Simulation summary

Ta4Nb5 in No. 164 was studied in HSE06, where its density of states within about 0.4 eV of the Fermi energy equals 1.155 states/eV per atom.

Within vdW-DF-cx, a film, in (001) orientation, of SrCo4Ge6 (about 8 Å thick (on the ordered crystal's own axes), with Si for the outermost Ge) is found to have a CBM depth below vacuum of 4.29 eV.